According to DFT (PBEsol), MgZnSc<sub>4</sub>O<sub>8</sub> in F-43m ([001] axis strained uniaxially by +2.4%) has a CBM effective mass of 0.55 m_0.
According to WC, HfSnGeSi<sub>3</sub>N<sub>8</sub> in Pm (1.5 GPa) has a CBM effective mass of 0.38 m_0.
At the AM05 level, MgGaAlO4 in Imma shows a CBM effective mass of 0.32 m_0.
At the PW91 level, Ge<sub>4</sub>SnSiN<sub>8</sub> in R3m (+1% biaxial strain parallel to (0001)) (remark: doubtful: the result may have an error that comes from the set-up or the analysis) shows a CBM effective mass of 0.30 m_0.
At the DFT (PBEsol) level, Zn<sub>3</sub>Se<sub>2</sub> in P4mm (remark: doubtful) shows a CBM effective mass of 0.25 m_0.
According to DFT (LDA), NaSc2NbO6 in P4mm (remark: doubtful) has a CBM effective mass of 0.39 m_0.
At the GLLB-SC level, a 2D slab of In<sub>3</sub>GaSe<sub>4</sub> (both in-plane lattice constants changed by +4%) shows a CBM effective mass of 0.18 m_0.
According to PBEsol+U, Sn<sub>2</sub>HfTiO<sub>6</sub> in Amm2 (same cell size and shape as Pb<sub>2</sub>HfTiO<sub>6</sub>) has a CBM effective mass of 0.36 m_0.
At the DFT (r2SCAN) level, Y<sub>3</sub>Sc<sub>2</sub>Al<sub>2</sub>N<sub>7</sub> in R3m shows a CBM effective mass of 0.32 m_0.
According to RPBE, YIn<sub>2</sub>Al<sub>2</sub>N<sub>5</sub> in Cm ([010] axis strained uniaxially by -1%) has a CBM effective mass of 0.23 m_0.
At the DFT (PBEsol) level, SnGeO<sub>4</sub> in P321 (0.5 GPa) shows a CBM effective mass of 0.41 m_0.
According to DFT (PBEsol), YSc<sub>2</sub>GaN<sub>4</sub> in Cm (12 GPa) has a CBM effective mass of 0.27 m_0.
At the PBE+D3(BJ) level, ScAgBr<sub>4</sub> in P2/m ([001] axis strained uniaxially by -0.8%) (remark: doubtful) shows a CBM effective mass of 1.51 m_0.
According to DFT (PBEsol), MgPbS<sub>2</sub> in R3m has a CBM effective mass of 0.53 m_0.
At the DFT (PBE) level, CuGaW<sub>2</sub>O<sub>8</sub> in P2 (+0.5% biaxial strain parallel to (010)) shows a CBM effective mass of 1.56 m_0.
According to DFT (PBE), Li2BiPF12 in P-1 (on the lattice of Li2BiAsF12) (remark: doubtful) has a CBM effective mass of 2.09 m_0.
At the revPBE level, ScAlO<sub>3</sub> in R3c (remark: doubtful) shows a CBM effective mass of 2.71 m_0.
According to optB88-vdW, ZrGeO<sub>4</sub> in P-4m2 has a CBM effective mass of 0.26 m_0.
According to DFT (PBE), InAlO<sub>3</sub> in R3m has a CBM effective mass of 0.25 m_0.
At the DFT (LDA) level, ScPb<sub>2</sub>NbO<sub>6</sub> in Pmm2 (remark: doubtful) shows a CBM effective mass of 0.88 m_0.
According to r2SCAN+rVV10, Sc2Ge2Te5 in P-3m1 (-3% biaxial strain in the (0001) plane, other dimensions held) has a CBM effective mass of 0.54 m_0.
At the DFT (PBE) level, HfZrSi<sub>2</sub>O<sub>8</sub> in P2/m (same cell size and shape as HfZrTi<sub>2</sub>O<sub>8</sub>) shows a CBM effective mass of 0.87 m_0.
According to DFT (PBEsol), PbCd<sub>6</sub>HgSe<sub>8</sub> in Pm (remark: doubtful: the gap is so narrow that the bands may be inverted) has a CBM effective mass of 0.14 m_0.
According to PBE+D3, Zn<sub>2</sub>SSe in P3m1 has a CBM effective mass of 0.13 m_0.
According to DFT (PBE), HfWO<sub>5</sub> in I4mm has a CBM effective mass of 0.46 m_0.
According to DFT (PBEsol), wurtzite ZnSe (+0.75% biaxial strain parallel to (0001)) has a CBM effective mass of 0.09 m_0. Measurements on unstrained ZnSe (zincblende, F-43m) find an electron mass of 0.17 m_e (300 K, density-of-states).
According to DFT (PBE), GaI<sub>3</sub>O<sub>9</sub> in P6<sub>3</sub> (+3.6% biaxial (0001) strain at constant perpendicular cell length) has a CBM effective mass of 1.36 m_0.
According to rev-vdW-DF2, AlBN<sub>2</sub> in P3m1 has a CBM effective mass of 0.51 m_0.
At the DFT (r2SCAN) level, RbPb<sub>2</sub>O<sub>6</sub>I in Fm-3m shows a CBM effective mass of 0.42 m_0.
According to DFT (PBEsol), InF3 in Pm-3m (-3.6% biaxial strain in the (001) plane) has a CBM effective mass of 0.42 m_0.
According to DFT (PBEsol), Cd3HgS2Se2 in Pmm2 (+0.75% biaxial strain in the (100) plane) (remark: doubtful: the gap is so narrow that the bands may be inverted) has a CBM effective mass of 0.04 m_0.
According to vdW-DF2, AgH<sub>4</sub>YO<sub>4</sub> in P2/m has a CBM effective mass of 0.43 m_0.